DFT results

compound & functional & remark & N-H distance in the transition state (breaking bond) [Å] & N-H distance in the transition state (forming bond) [Å] & magnitude of the transition state's imaginary frequency (rigid slab) [cm-1] & net Bader charge on the adsorbate in the transition state [e] & zero-point correction to the forward barrier [eV] \\
\hline
reaction Ta(N(CH3)2)5(NH3)* → Ta(HN(CH3)2)(N(CH3)2)4(NH2)* on N-terminated ε-TaN(10-11) & rev-vdW-DF2 & further bonds break past the saddle & 1.23 & 1.38 & 975 & -0.27 & -0.04 \\